- ordered CdS0.4Se0.2Te0.4 (11-20) (space group R3m), 4.3 Å film: GGA-PBEsol surface energy 0.2 J/m2
- orthorhombic palladium disulfide (010) (space group Pbca), 11.2 Å film: GGA-PBEsol surface energy 0.7 J/m2
- WMo3N4 (space group P-6m2), (11-20) surface, 4.3 Å film: GGA-PBE (remark: doubtful: it includes the strain energy of another functional's geometry) surface energy 2.5 J/m2
- Ru-Ni-Ga-Al compound RuNiGaAl (space group P4mm), (110) surface, 4.2 Å film: GGA-PBEsol surface energy 2.0 J/m2